{"compound": "W(100) without adsorbates", "system": "one impact of a neutral 25 eV He atom, incident along the normal, on a line that passes 1.45 Å from W at the top and 1.70 Å from W at the top, slab at 0 K", "method": "RPBE on r²SCAN geometries", "remark": "not checked against measurements; one trajectory, not a mean; too near zero to tell its sign", "net impact-induced energy change after slab relaxation, counting departed species at rest and taking the unimpacted slab plus free projectile as zero [eV]": -0.10}
{"compound": "fluorinated (-111) surface of monoclinic HfO2 with 18.3 fluorine atoms per square nanometer", "system": "one impact of a neutral 50 eV Kr atom, incident along the normal, aimed at a point 0.1 Å from the highest Hf atom, on a line that passes 0.54 Å from F 1.8 Å above the top and 0.10 Å from Hf at the top, slab at 0 K", "method": "r²SCAN+rVV10 on r²SCAN geometries", "remark": "not checked against measurements; one trajectory, not a mean", "net impact-induced energy change after slab relaxation, counting departed species at rest and taking the unimpacted slab plus free projectile as zero [eV]": 8.04}
{"compound": "molybdenum (110) with 0.5 monolayer of adsorbed oxygen in threefold hollow sites, forming a (2×1) superstructure", "system": "one impact of a neutral 50 eV Ar atom, incident along the normal, on a line that passes 0.72 Å from O 1.1 Å above the top and 0.97 Å from Mo 0.1 Å below the top, slab at 0 K", "method": "r²SCAN+rVV10 on r²SCAN geometries", "remark": "not checked against measurements; one trajectory, not a mean", "net impact-induced energy change after slab relaxation, counting departed species at rest and taking the unimpacted slab plus free projectile as zero [eV]": 0.58}
{"compound": "rearranged form of bare β-Si3N4(0001)", "system": "one impact of a neutral 50 eV Ar atom, incident along the normal, on a line that passes 0.67 Å from N 0.5 Å below the top and 1.64 Å from Si 0.9 Å below the top, slab at 0 K", "method": "r²SCAN+rVV10 on r²SCAN geometries", "remark": "not checked against measurements; one trajectory, not a mean", "net impact-induced energy change after slab relaxation, counting departed species at rest and taking the unimpacted slab plus free projectile as zero [eV]": 4.61}